Sr$_{2}$CrPd$_{3}$As$_{4}$ (space group P-4m2) by DFT (r2SCAN) => ΔE$_{f}$ -0.80 eV/atom
Zn$_{5}$Al$_{3}$ (space group R-3m) by DFT (r2SCAN) => ΔE$_{f}$ 0.03 eV/atom
LaScAs$_{2}$ (space group R-3m) by DFT (r2SCAN) => ΔE$_{f}$ -1.66 eV/atom
Ba$_{2}$Ag$_{5}$CmS$_{6}$ (space group C2/m) by DFT (r2SCAN) => ΔE$_{f}$ -1.22 eV/atom